DFT-r2SCAN gives a neutral oxygen interstitial defect in Ti₂In (P6₃/mmc) (simulation box of 36 atoms) a near-Fermi-level density of states (DOS, window half-width ≈ 0.4 eV) of 1.056 states/eV per atom.
DFT-PBEsol gives substitutional boron on the oxygen site in Ba₄In₂O (P2₁/m) (1 of 4 replaced) a near-Fermi-level density of states (DOS, window half-width ≈ 0.4 eV) of 0.812 states/eV per atom.
r²SCAN+SOC gives MgSc₁₄Hf (P4/mmm) a near-Fermi-level density of states (DOS, window half-width ≈ 0.4 eV) of 1.602 states/eV per atom.
AM05 gives a neutral silver vacancy (next to 9 Ag and 3 In) in Au₂Ag₂In (R3m) (simulation box of 35 atoms) (remark: doubtful) a near-Fermi-level density of states (DOS, window half-width ≈ 0.4 eV) of 0.327 states/eV per atom.